α-cristobalite SiO2(101) with 4.9 single silanols per nm², band of the O-H stretch of OH bonded to Hf (the lower in wavenumber of 2 such; one mode per cell) at the reacting site before the step O-HfCl(OH)2* + H2O → O-Hf(OH)3* + HCl (earlier: HfCl4 binds at O-H and loses Cl as HCl, then H2O replaces the grafted group's Cl with OH, releasing HCl (twice)), 1.6 nm² cell | rev-vdW-DF2 (remark: not checked against measurements) | per-cell infrared absorption intensity for light polarized normal to the surface 21 km/mol
Si(100)-(2×1) with the dangling bond of each dimer atom saturated by H, band of the rock of CH3 bonded to O (4 modes per cell) at the reacting site after the step Si-H* + Si(nPr)(OMe)3 → Si-Si(nPr)(OMe)2* + MeOH, A_cell = 1.2 nm² | rev-vdW-DF2 (remark: not checked against measurements; the product may have lower forms) | per-cell infrared absorption intensity for light polarized normal to the surface 1.2 km/mol
β-Si3N4(0001) with 6.0 NH2 and 6.0 NH per nm², band of the Si-N stretch of NH bonded to Hf and Si (mixed with the rock of NH2 bonded to Si; one mode per cell) at the reacting site after the step N-H* + HfCp(NMe2)3 → N-Hf(C5H5)(NMe2)2* + HNMe2, 1.5 nm² cell | r2SCAN+rVV10 (remark: not checked against measurements; the product may have lower forms) | per-cell infrared absorption intensity for light polarized normal to the surface 100 km/mol
OH-terminated α-Al2O3(0001) with 15.3 bridging OH nm⁻², band of the Hf-O stretch of O bonded to two Al and Hf (mixed with the Al-O stretch of O bonded to two Al and Hf; one mode per cell) at the reacting site after the step O-H* + HfBr4 → O-HfBr3* + HBr, A_cell = 1.4 nm² | rev-vdW-DF2 (remark: not checked against measurements; the product may have lower forms) | per-cell infrared absorption intensity for light polarized normal to the surface 130 km/mol